{"compound": "(11-22)/(11-22) symmetric tilt interface with common [1-100] axis between two grains of hcp Ti", "method": "r²SCAN", "remark": "r2SCAN puts another bulk phase lower; may depend on the cell's size; the boundary is a wide layer", "distance of closest approach between Ti atoms [Å]": 2.74}